First-principles data

Ru(0001), with a quarter layer of O in hcp hollows (2×2), F atom (bonded to Ru of the surface; one of 2 alike) of reacted XeF2 (split into Xe (on Ru) and 2 × F (on Ru)), coverage 0.99 per nm²; r²SCAN ΔSCF on r²SCAN+rVV10 geometries (remark: not checked against measurements; other products may be lower); F 1s core-level shift (CLS) from F bound to Xe in gas-phase XeF$_2$ after conversion to the vacuum scale by adding the adsorbate-free surface's work function -4.13 eV; F 1s XPS shift due to initial-state effects, relative to Xe-bound F in XeF$_2$ vapor, after adding the work function of the surface without adsorbate -0.98 eV; screening term in ΔE$_B$(F 1s) relative to Xe-bound F in XeF$_2$(g), with the adsorbate-free work function φ added to the Fermi-referenced E$_B$ -3.15 eV
m-HfO$_2$, fluorine at an interstitial site, charge -1, atom: F with 3 Hf at 2.14 to 2.46 Å and 6 O at 2.25 to 2.58 Å, part of the defect; r²SCAN ΔSCF (remark: such values missed their lab check, which had only other elements); F 1s BE shift referenced to the fluorine-on-oxygen defect with charge +1 -2.22 eV; initial-state contribution to the F 1s core-level shift relative to substitutional F on the O site in charge state +1 -2.03 eV; final-state screening term in ΔE$_B$(F 1s) relative to F_O(q = +1) -0.19 eV
Mo(110) surface with a 1/2 ML (2×1) oxygen overlayer in threefold sites, F atom (bonded to B; one of 2 alike) of intact adsorbed BF3, adsorbed at a surface density of 0.89 × 10¹⁴ per cm²; PBEsol ΔSCF on r²SCAN+rVV10 geometries (remark: not checked against measurements); F 1s core-level shift (CLS) from F bound to B in gas-phase BF$_3$ after conversion to the vacuum scale by adding the adsorbate-free surface's work function -3.89 eV
amorphous InGaZnO$_4$ surface at a coverage of 6.9 OH per nm², F atom (bonded to Mo, and to In of the surface; one of 2 alike) of intact adsorbed MoF6, adsorbed at a surface density of 0.86 × 10¹⁴ per cm²; HSE06 ΔSCF on r²SCAN+rVV10 geometries (remark: not checked against measurements; one small patch, and a learned potential made the glass; the surface is metastable, as it has a lower form; at best metastable, as a reacted form is lower; a bond of the surface opens); F 1s core-level shift with respect to Mo-bound F in gaseous MoF$_6$ -3.76 eV
α-Al$_2$O$_3$, hydrogen at an interstitial site complexed with oxygen-site fluorine, charge -2, atom: F with 2 Al at 1.71 to 1.83 Å and 1 O at 2.22 Å, part of the defect; r²SCAN ΔSCF (remark: such values missed their lab check, which had only other elements); F 1s BE shift referenced to the fluorine-on-oxygen defect with charge +1 -3.55 eV; initial-state contribution to the F 1s core-level shift relative to substitutional F on the O site in charge state +1 -3.62 eV; final-state screening term in ΔE$_B$(F 1s) relative to F_O(q = +1) 0.07 eV
dehydrated amorphous SiO$_2$ surface exposing strained silicon atoms and bearing 1.4 free OH groups per square nanometer, F atom (in CF2; bonded to C; one of 2 alike) of reacted CF2 (inserted into a surface Si-O bond), adsorbed at a surface density of 0.69 × 10¹⁴ per cm²; HSE06 ΔSCF on r²SCAN+rVV10 geometries (remark: not checked against measurements; one small patch, and a learned potential made the glass; the surface is metastable, as it has a lower form; other products may be lower); F 1s core-level shift with respect to C-bound F in gaseous CF$_2$ -2.63 eV
a-Si$_3$N$_4$ with 4.3 NH$_2$/nm² and 4.3 NH/nm², F atom (bonded to Si of the surface) of reacted SiF4 (split into F3Si (on N) and F (on Si)), adsorbed at a surface density of 0.86 × 10¹⁴ per cm²; PBEsol ΔSCF on r²SCAN+rVV10 geometries (remark: not checked against measurements; one small patch, and a learned potential made the glass; the surface is metastable, as it has a lower form; other products may be lower); F 1s core-level shift with respect to Si-bound F in gaseous SiF$_4$ -4.74 eV
Si(100)-(2×1), with one OH and one H on each dimer, and every OH on the same side of the row, F atom (in CHF2; bonded to C; one of 2 alike) of reacted CF2 (turned into CHF2 (with H from the slab, on O)), coverage 0.85 per nm²; HSE06 ΔSCF on r²SCAN+rVV10 geometries (remark: not checked against measurements; other products may be lower); F 1s core-level shift with respect to C-bound F in gaseous CF$_2$ -4.07 eV
clean, distorted cubic TaN(100) surface, F atom (bonded to Ta of the surface) of reacted HF (split into F (on Ta) and H (on Ta)), adsorbed at a surface density of 0.65 × 10¹⁴ per cm²; PBEsol ΔSCF on r²SCAN+rVV10 geometries (remark: not checked against measurements; the thin slab distorts; the surface is metastable, as it has a lower form; the slab is probably too thin, so it may be 0.4 eV off; other products may be lower); F 1s core-level shift (CLS) from F bound to H in gas-phase HF after conversion to the vacuum scale by adding the adsorbate-free surface's work function -6.55 eV
bare C54-TiSi2(001), F atom (bonded to Si and Ti of the surface; one of 2 alike) of reacted octafluorocyclobutane (split into F (on Ti), C4F5 (on Ti) and 2 × F (on Si and Ti)), coverage 0.64 per nm²; RPBE ΔSCF on r²SCAN+rVV10 geometries (remark: not checked against measurements; the thin slab distorts; the surface is metastable, as it has a lower form; other products may be lower); F 1s core-level shift (CLS) from F bound to C in gas-phase C$_4$F$_8$ after conversion to the vacuum scale by adding the adsorbate-free surface's work function -5.75 eV
Si$_{0.5}$Ge$_{0.5}$(100)-(2×1):H with one H per dimer atom, F atom (in C2H2F3O2; bonded to C; one of 3 alike) of reacted CF3COOH (turned into C2H2F3O2 (with H from the slab, on Si)), adsorbed at a surface density of 0.82 × 10¹⁴ per cm²; HSE06 ΔSCF on r²SCAN+rVV10 geometries (remark: not checked against measurements; one random arrangement of the alloy; other products may be lower); F 1s core-level shift with respect to C-bound F in gaseous CF$_3$COOH -1.67 eV
adsorbate-free W(110), F atom (bonded to Mo; one of 3 alike) of intact adsorbed MoF6, adsorbed at a surface density of 0.88 × 10¹⁴ per cm²; r²SCAN ΔSCF on r²SCAN+rVV10 geometries (remark: not checked against measurements; partly dissociated, with a bond stretched by over 18%; at best metastable, as a reacted form is lower); F 1s core-level shift (CLS) from F bound to Mo in gas-phase MoF$_6$ after conversion to the vacuum scale by adding the adsorbate-free surface's work function -5.04 eV; F 1s XPS shift due to initial-state effects, relative to Mo-bound F in MoF$_6$ vapor, after adding the work function of the surface without adsorbate -2.32 eV; screening term in ΔE$_B$(F 1s) relative to Mo-bound F in MoF$_6$(g), with the adsorbate-free work function φ added to the Fermi-referenced E$_B$ -2.72 eV
alpha-quartz GeO$_2$ in P3$_1$21, oxygen-site fluorine, charge -1, atom: F with 1 Ge at 1.88 Å, part of the defect; HSE06 ΔSCF on r²SCAN geometries (remark: such values missed their lab check, which had only other elements); F 1s BE shift referenced to the fluorine-on-oxygen defect with charge +1 -5.17 eV
CaF2 in Fm-3m, O on F's site next to interstitial H, charge 0, atom: F with 4 Ca at 2.33 to 2.43 Å and 1 O at 2.69 Å, 2.3 Å from the defect; HSE06 ΔSCF on r²SCAN geometries (remark: such values missed their lab check, which had only other elements); F 1s core-level shift relative to the perfect crystal -0.18 eV
monoclinic ZrO$_2$ in P2$_1$/c, zirconium vacancy complexed with oxygen-site fluorine, charge -3, on the O site with 3 Zr at 2.05 to 2.16 Å, atom: F with 2 Zr at 2.08 to 2.18 Å and 2 O at 2.52 to 2.69 Å, part of the defect; HSE06 ΔSCF on r²SCAN geometries (remark: such values missed their lab check, which had only other elements); F 1s BE shift referenced to the fluorine-on-oxygen defect with charge +1 -1.89 eV
adsorbate-free Rh(111), F atom (bonded to Mo; F-Mo 1.87 Å) of intact adsorbed MoF6, adsorbed at a surface density of 1.01 × 10¹⁴ per cm²; RPBE ΔSCF on r²SCAN+rVV10 geometries (remark: not checked against measurements; a charge-transfer final state, so the main line may lie higher); F 1s core-level shift (CLS) from F bound to Mo in gas-phase MoF$_6$ after conversion to the vacuum scale by adding the adsorbate-free surface's work function -5.03 eV
pristine RuAl (110) facet, F atom (in CF; bonded to C) of reacted CF3 (split into CF (on Ru) and 2 × F (on Al and Ru)), adsorbed at a surface density of 1.00 × 10¹⁴ per cm²; PBEsol ΔSCF on r²SCAN+rVV10 geometries (remark: not checked against measurements; other products may be lower); F 1s core-level shift (CLS) from F bound to H in gas-phase HF after conversion to the vacuum scale by adding the adsorbate-free surface's work function -1.69 eV
4H-SiC in P6$_3$mc, oxygen at an interstitial site complexed with fluorine at an interstitial site, 4H polytype, charge -1, on the C site with 4 Si at 1.88 to 1.90 Å, atom: F with 3 Si at 1.86 to 1.99 Å, 1 O at 2.21 Å and 5 C at 2.29 to 2.33 Å, part of the defect; HSE06 ΔSCF on r²SCAN geometries (remark: such values missed their lab check, which had only other elements); F 1s BE shift referenced to the fluorine-on-carbon defect with charge +1 -3.06 eV
Ge, fluorine at an interstitial site complexed with substitutional boron, at the measured lattice, charge 0, atom: F with 1 B at 1.50 Å and 1 Ge at 1.97 Å, part of the defect; r²SCAN ΔSCF (remark: such values missed their lab check, which had only other elements; one k-point can split like atoms by about 0.3 eV); F 1s core-level binding energy shift relative to interstitial F in charge state -1 4.22 eV; initial-state F 1s binding-energy shift with respect to the F interstitial with charge -1 3.57 eV; F 1s XPS shift due to final-state effects (referenced to interstitial fluorine in the -1 charge state) 0.65 eV
adsorbate-free Cu(111), F atom (bonded to C; one of 3 alike) of intact adsorbed CF3COOH, adsorbed at a surface density of 1.14 × 10¹⁴ per cm²; PBEsol ΔSCF on r²SCAN+rVV10 geometries (remark: not checked against measurements; the hole is probably overscreened in this small cell; a charge-transfer final state, so the main line may lie higher); F 1s core-level shift (CLS) from F bound to C in gas-phase CF$_3$COOH after conversion to the vacuum scale by adding the adsorbate-free surface's work function -1.39 eV
bare anatase TiO2(101), F atom (in C5HF6O2; bonded to C; one of 6 alike) of reacted hexafluoroacetylacetone (enol) (split into C5HF6O2 (on Ti) and H (on O)), coverage 0.86 per nm²; r²SCAN ΔSCF on r²SCAN+rVV10 geometries (remark: not checked against measurements; other products may be lower); F 1s XPS chemical shift from F in the 1.35 Å F–C bond of gas-phase hexafluoroacetylacetone (Hhfac) -1.01 eV; initial-state part of the F 1s shift (relative to F bonded to C in gaseous Hhfac, 1.35 Å from its heavy neighbour) -0.02 eV; final-state (screening) part of the F 1s shift (relative to F bonded to C in gaseous Hhfac, 1.35 Å from its heavy neighbour) -0.99 eV
bare NiAl(110), F atom (in CF; bonded to C) of reacted CF2 (split into CF (on Al and Ni) and F (on Al)), coverage 1.08 per nm²; PBEsol ΔSCF on r²SCAN+rVV10 geometries (remark: not checked against measurements; other products may be lower); F 1s core-level shift (CLS) from F bound to C in gas-phase CF$_2$ after conversion to the vacuum scale by adding the adsorbate-free surface's work function -5.75 eV
bixbyite In2O3 in Ia-3, C on O's site next to F on O's site, charge +1, atom: F with 4 In at 2.17 to 2.57 Å and 3 O at 2.73 to 2.80 Å, part of the defect; r²SCAN ΔSCF (remark: such values missed their lab check, which had only other elements); F 1s BE shift referenced to the fluorine-on-oxygen defect with charge +1 -0.59 eV; initial-state contribution to the F 1s core-level shift relative to substitutional F on the O site in charge state +1 -0.54 eV; final-state screening term in ΔE$_B$(F 1s) relative to F_O(q = +1) -0.05 eV
GaN, nitrogen-site fluorine complexed with gallium-site boron, charge 0, atom: F with 1 B at 1.44 Å, part of the defect; PBEsol ΔSCF on r²SCAN geometries (remark: such values missed their lab check, which had only other elements); F 1s BE shift referenced to the fluorine-on-nitrogen defect with charge +2 -1.32 eV
adsorbate-free Co(0001), F atom (bonded to 3 Co of the surface; one of 2 alike) of reacted SF6 (split into F4S (on Co) and 2 × F (on Co)), adsorbed at a surface density of 1.19 × 10¹⁴ per cm²; PBEsol ΔSCF on r²SCAN+rVV10 geometries (remark: not checked against measurements; other products may be lower); F 1s core-level shift (CLS) from F bound to S in gas-phase SF$_6$ after conversion to the vacuum scale by adding the adsorbate-free surface's work function -5.82 eV